{"formula": "wurtzite AlN", "sg": "P63mc", "case": "Ge atom occupying a N lattice site, charge 0, spin 1/2, about C1 symmetry, nucleus: Ge with 4 Al at 2.24 to 2.28 Å, part of the defect and with the most spin", "xc": "r2SCAN on HSE06 geometries", "e²qQ/h of ⁷³Ge [MHz]": -133, "Voronoi spin population of the atom [electrons]": 0.449}
{"formula": "atomic N overlayer on the Hf-N co-terminated (100) face of HfN", "case": "periodic surface cell of 1.03 square nanometres", "xc": "RPBE//rev-vdW-DF2", "remark": "not checked against measurements; the surface itself rearranges; the program warned about an electronic state", "adsorbate formation energy averaged over the layer, 3.9 nm⁻², with the chemical potential set by N2(g) [eV]": 0.56, "adsorbate formation energy averaged over the layer, 10.7 nm⁻², with the chemical potential set by N2(g) [eV]": 0.80, "adsorbate formation energy averaged over the layer, 11.7 nm⁻², with the chemical potential set by N2(g) [eV]": 0.96}
{"formula": "gaseous Ga(OH)2", "case": "name: dihydroxogallium", "xc": "ωB97X-D3(BJ)", "centre-to-ligand Ga–O distance [angstrom]": 1.798, "O–Ga–O valence angle [deg]": 114}
{"formula": "the gas-phase reaction MoCl5 + SiH(OSiH3)3 → Mo(Si(OSiH3)3)Cl4 + HCl", "case": "second reactant: a molecular model of a hydride; surface modeled: silica", "xc": "PW6B95-D3(BJ)//ωB97X-D3(BJ)", "remark": "not checked against measurements; the new group bends back onto the metal, which a surface may not allow", "ΔH_rxn at 298 K [kJ mol⁻¹]": 12.8}
{"formula": "gas-phase reaction MoCl4 → MoCl3 + Cl", "xc": "a collision-limit estimate on ωB97M(2)//PBE0-D3(BJ) with Lindemann falloff", "remark": "not checked against measurements", "log10 of the upper-bound first-order rate constant (s⁻¹) at 300 °C under 100 Pa of N2": -14.1}
{"formula": "the reaction CH3CH(CH3)NC(CH3)O* + O* → CH3CH(CH2)NC(CH3)O* + OH* on Co(0001)", "xc": "rev-vdW-DF2", "remark": "not checked against measurements", "reaction energy at infinite separation of the adsorbed species [eV]": 0.27}
{"formula": "bare α-Al2O3 (0001) substrate", "case": "surface O atom (bonded to 3 Al, and to Al of the adsorbate; level with the adsorbate-free surface's top heavy atom; one of 3 alike) beside reacted AlMe3 (split into CH3Al (on O) and 2 × CH3 (on Al)), adsorbed at a surface density of 0.73 × 10¹⁴ per cm²", "xc": "r2SCAN on r2SCAN+rVV10 geometries", "remark": "other products may be lower", "ground-state q_Bader(O) [e]": -1.70, "net Bader charge of the core-ionized oxygen atom, core-hole charge included [e]": -0.98, "CLS_max − CLS_min for O 1s over like atoms (initial state) [eV]": 0.24}
{"formula": "monoclinic ZnGaInO4", "sg": "P2/m", "case": "complex formed by a Li atom occupying a Zn lattice site and an In vacancy defect, cation-ordered structure, In site coordinated by 6 O, average distance 2.19 Å, total magnetic moment 3 μB for q = +1 and 2 μB for q = 0", "xc": "DD-r2SCAN", "remark": "the same atoms are lower as another defect; from an extrapolated curve; such barriers missed their lab check, and real ones can be far lower", "electron capture barrier E_b (classical, CCD, initial charge state q = +1) [eV]": 0.46, "Marcus barrier for conduction-band electron capture by the +1 charge state [eV]": 0.61, "classical hole capture barrier at charge 0 from the configuration coordinate diagram [eV]": 0.00, "activation barrier for capture of a hole at charge 0, Marcus model [eV]": 0.01}
{"formula": "amorphous In-Zn oxide (In:Zn = 1:3)", "case": "O atom (neighbours Zn at 1.91 Å (which has 3 O), Zn at 2.00 Å (4 O), Zn at 2.01 Å (4 O), In at 2.14 Å (5 O); 3.08 Å from the defect) at an O vacancy (charge +2; the missing O was bonded to 2 In and 2 Zn; nearest metals In at 2.2 Å, Zn at 2.5 Å, Zn at 2.5 Å, In at 2.7 Å and In at 3.2 Å)", "xc": "HSE06 ΔSCF on r2SCAN geometries", "remark": "not checked against measurements; a learned potential made the glass; without the cell's charged background, about 0.2 eV higher per unit of positive charge", "O 1s core-level shift (CLS) from the mean O binding energy in the pristine film [eV]": 0.53}
{"formula": "the gas-phase reaction YCp2(nPr) → YCp2 + nPr", "xc": "a collision-limit estimate on PBE0-D3(BJ)", "remark": "not checked against measurements", "log10 k_∞ (s⁻¹), upper bound, 200 °C": -9.6, "log10 k_∞ (s⁻¹), upper bound, 300 °C": -4.4, "log10 k_∞ (s⁻¹), upper bound, 400 °C": -0.7}
{"formula": "Ga2O3 in the amorphous phase", "case": "O atom (bonded to 3 Ga; 2.68 Å from the defect) at an O vacancy holding two H (charge 0; as two H on metals; the missing O was bonded to 4 Ga; nearest metals Ga at 1.8 Å, Ga at 2.1 Å, Ga at 2.2 Å, Ga at 2.3 Å and Ga at 3.2 Å)", "xc": "r2SCAN", "remark": "not checked against measurements; a learned potential made the glass; with the core hole its sign may differ", "O 1s XPS binding energy shift (initial-state approximation) referenced to the mean of all O sites in the defect-free film [eV]": -0.27, "initial-state O 1s core-level binding energy shift relative to the same atom in the defect-free structure [eV]": -0.11}
{"formula": "gas-phase reaction Al(Me-amd)(CH3)2 → Al(CH3)3 + CH3NCNCH3", "case": "Me-amd: N,N'-dimethylacetamidinate", "xc": "ωB97M-V//PBE0-D3(BJ)", "remark": "this method missed its lab check on main-group barriers; the saddle lies below the separated products; a bond opens before this saddle, over an unknown barrier", "enthalpy of activation at 298 K for a single step [kJ mol⁻¹]": 254.3}